{"compound": "Sn2Si3", "space_group": "Imm2", "system": "at 3 GPa", "method": "PBEsol", "electronic DOS in a window of about ±0.2 eV centered on the Fermi energy [states/eV per atom]": 0.082}